GeSb₄Se₄ (space group P3̄m1) | r2SCAN+D4 | net magnetic moment 0.0 μB per atom